{"compound": "Ba3Mg3AsP2H3", "space_group": "R3, #146", "method": "BLYP", "calculated band gap [eV]": 1.93}
{"compound": "Lu3AuO6", "space_group": "P-1, #2", "method": "r²SCAN+rVV10", "remark": "doubtful", "directionally averaged hole effective mass (harmonic mean) [mₑ]": 1.608}
{"compound": "GeVAsO6", "space_group": "P312, #149", "method": "PBEsol", "enthalpy of formation [eV/atom]": -1.60}
{"compound": "Zr2VSi2", "space_group": "P4/mbm, #127", "method": "r²SCAN+SOC", "enthalpy of formation [eV/atom]": -0.81}
{"compound": "PtAu5", "space_group": "Cmmm, #65", "system": "-2.4% equibiaxial strain in (100)", "method": "PBEsol", "density of states N(E) averaged over approximately EF ± 0.2 eV [states/eV per atom]": 0.291, "elastic strain energy [meV atom⁻¹]": 9.936, "average in-plane normal stress (+ tensile, − compressive) [GPa]": -4.567}
{"compound": "NaLiTiTeO6", "space_group": "R3, #146", "method": "MACE-MPA-0 (machine-learned potential)", "bulk elastic modulus [GPa]": 48}
{"compound": "AlSiP", "space_group": "P3m1", "system": "-1.5% biaxial strain in the (0001) plane", "method": "PET-MAD-S 1.6+D3(BJ) (machine-learned potential)", "elastic strain energy [meV atom⁻¹]": 5.466, "average in-plane normal stress (+ tensile, − compressive) [GPa]": -2.984}
{"compound": "barium diselenide", "space_group": "I4/mcm, #140", "system": "fixed CaSe2 cell", "method": "WC", "calculated band gap [eV]": 0.68}
{"compound": "Cu2HgBr2I2", "space_group": "P1, #1", "method": "WC", "polycrystalline transverse sound velocity [km/s]": 1.089, "Debye temperature from elastic constants [K]": 118.0}
{"compound": "CoNiCuSn2", "space_group": "P3m1", "method": "r²SCAN-L", "density of states N(E) averaged over approximately EF ± 0.2 eV [states/eV per atom]": 0.590}
{"compound": "CsK3GaI5", "space_group": "P1, #1", "method": "PBEsol", "ω_max(Γ) of the simulation cell [cm^-1]": 118.7, "excess enthalpy over a mechanical mixture of I4 K4GaI5 and I4 Cs4GaI5 [meV atom⁻¹]": 10.35}
{"compound": "Pt3Au2Cu", "space_group": "P-3m1, #164", "system": "under uniaxial strain of -1.5% in the [1-100] direction", "method": "r²SCAN", "lowest zone-center optical phonon frequency (negative if imaginary) [cm^-1]": 25.72}
{"compound": "NbNi4Ga", "space_group": "C2/m, #12", "system": "+2% equibiaxial strain in (010)", "method": "PBEsol", "lowest zone-center optical phonon frequency (negative if imaginary) [cm^-1]": 105.9}
{"compound": "antiperovskite Ca3SnO", "space_group": "Pm-3m, #221", "system": "biaxially strained by +1.5% in the (111) plane, cell otherwise fixed", "method": "optB88-vdW", "elastic strain energy [meV atom⁻¹]": 4.336, "average in-plane normal stress (+ tensile, − compressive) [GPa]": 2.150}
{"compound": "ordered Ba0.25Sr0.75O", "space_group": "Pm-3m, #221", "system": "biaxially strained by +2% in the (001) plane, cell otherwise fixed", "method": "optB88-vdW", "remark": "without LO-TO splitting", "top zone-centre optical mode [cm^-1]": 312}
{"compound": "V2MnOs2", "space_group": "I4mm, #107", "method": "r²SCAN", "density [g/cm3]": 13.75, "average distance from each atom to its closest neighbor [Å]": 2.497, "average distance d_avg from Mn to the 8 nearest atoms [Å]": 2.545, "average distance d_avg from Os to the 8 nearest atoms [Å]": 2.606}
{"compound": "IrPdNi2Si2", "space_group": "P4mm", "method": "HSE06", "remark": "without LO-TO splitting", "top zone-centre optical mode [cm^-1]": 448}
{"compound": "Y2Pt3PdGa2", "space_group": "P3m1, #156", "method": "AM05", "volume [Å³/atom]": 18.2}
{"compound": "In2Ga3P2Sb3", "space_group": "R3m, #160", "system": "fixed In2Ga3P2As3 cell", "method": "WC", "calculated band gap [eV]": 0.00}
{"compound": "LiNaGa2S4", "space_group": "I-4", "method": "optB86b-vdW", "volume [Å³/atom]": 21.6}
{"compound": "ordered PbS0.25Se0.75", "space_group": "R3m, #160", "method": "LDA", "directionally averaged hole effective mass (harmonic mean) [mₑ]": 0.485}
{"compound": "SiGe", "space_group": "R-3m", "system": "-1.5% biaxial strain in the (0001) plane", "method": "r²SCAN", "lattice strain Δd/d0 of the (0001) planes [%]": 0.569}
{"compound": "MgScCu2", "space_group": "Immm, #71", "method": "r²SCAN", "lattice constant a [Å]": 4.492, "b lattice parameter [Å]": 4.495, "length of lattice vector c [Å]": 6.333, "density [g/cm3]": 5.100, "average distance from each atom to its closest neighbor [Å]": 2.746, "average distance d_avg from Mg to the 8 nearest atoms [Å]": 2.749}
{"compound": "In4S4TeSe", "space_group": "C2/m", "method": "PET-MAD-S 1.6 (machine-learned potential)", "lowest zone-center optical phonon frequency (negative if imaginary) [cm^-1]": -39.32}